Computed values

We ran PBEsol on Au5 In1 Y4 in No. 123 and found that its formation energy is -0.77 eV per atom.
We ran vdW-DF2 on the (100) face of Ge2 Ir2 U1 in No. 129 (8.3 Å thick) (remark: not the ground state) and found that its work function is 4.54 eV.
When As2 Au1 Cs3 K2 in No. 166 is calculated with PET-MAD-S 1.6 (machine-learned potential), the formation energy is -0.57 eV per atom.
We ran LDA on the (100) face of Cr1 P1 in No. 109 (9.0 Å thick) and found that its calculated band gap is 0.00 eV.
We ran r²SCAN on Nb2VB6 in R-3m and found that its formation energy is -0.73 eV per atom.
We ran r²SCAN on C3 Nb3 Ta1 in No. 63 and found that its density of states within about 0.4 eV of the Fermi level is 0.434 states/eV per atom.
When a neutral germanium-on-cobalt antisite defect (6-fold site) in Co7 Ge6 Zr4 in No. 229 (34-atom supercell) is calculated with MS0, the density of states within about 0.4 eV of the Fermi level is 0.686 states/eV per atom.
We ran HSEsol+SOC on the (100) face of Ba1 P1 Ru1 in No. 129 (8.1 Å thick) and found that its calculated band gap is 0.00 eV.
We ran OFR2 on an indium substitutional on silicon in langasite-type Sr₃Fe₃Si₂NbO₁₄ (substituted fraction x = 1/6) (remark: not the ground state) and found that its net spin moment of the cell is 44 μB and its largest spin moment on one atom is 3.894 μB.
We ran HSE06 on the (001) face of Bi1 Pt1 S1 in No. 198 (12.6 Å thick) and found that its ionization potential is 4.81 eV.
When a neutral vacant tantalum site in Ru3 Ta4 W1 in No. 139 (32-atom supercell, elemental reference states) is calculated with HSE06 (remark: doubtful: it includes the strain energy of another functional's geometry), the formation energy is 1.89 eV.
When ilmenite-type ZnSnO₃ in No. 148 is calculated with MS2 (remark: doubtful: it includes the strain energy of another functional's geometry), the formation energy is -1.57 eV per atom.